Formula & System & Theory & Remark & Binding energy of occupied level 2 (counted from the highest, with levels of like energy grouped) [eV] & Binding energy of occupied level 3 (counted from the highest, with levels of like energy grouped) [eV] & Binding energy of occupied level 4 (counted from the highest, with levels of like energy grouped) [eV] & Binding energy of occupied level 5 (counted from the highest, with levels of like energy grouped) [eV] & Binding energy of occupied level 6 (counted from the highest, with levels of like energy grouped) [eV] & Binding energy of occupied level 7 (counted from the highest, with levels of like energy grouped) [eV] \\
\hline
gaseous Zn(dmae)2 & name: bis(2-dimethylaminoethoxo)zinc & G0W0@ωB97X-D3(BJ)//ωB97X-D3(BJ) & not checked against measurements & 8.5 & 9.0 & 9.8 & 10.3 & 12.7 & 12.7 \\